tetragonal RhPt5Pd4 (110) surface in P4/mmm, #123, 7.8-Å-thick slab
functional: mBEEF
work function: 5.39 eV

Ta3Nb2Mo2P7 in P3m1, Zr substituting for Nb (site 2 of 2), 1 in 6
functional: DFT-r2SCAN
density of states within about 0.4 eV of the Fermi level: 0.328 states/eV per atom

hexagonal Sc2Co3Al in P6_3/mmc, #194
functional: DFT-r2SCAN
volume: 13.9 Å³/atom

YScIrNi in F-43m, (110) surface, 11.6 Å film
functional: HISS
computed band gap: 0.00 eV

α-CaB2H8 in Fddd, #70, neutral native calcium interstitial, 44 atoms/cell
functional: AM05
remark: doubtful
net spin moment of the cell: 0.444 μB
largest spin moment on one atom: 0.086 μB

Y3NiAlS7 in P63, P substituting for S (site 3 of 3), 1 in 14
functional: PET-OMat-S (machine-learned potential)
substitution energy: 1.51 eV

monoclinic Zr2Ta2MoC5 in C2/m, #12
functional: optB88-vdW
density of states within about 0.4 eV of the Fermi level: 0.300 states/eV per atom

trigonal Li2HfBr6 in P-31m, #162
functional: SevenNet-0+D3(BJ) (machine-learned potential)
remark: without LO-TO splitting
highest zone-center phonon: 234 cm-1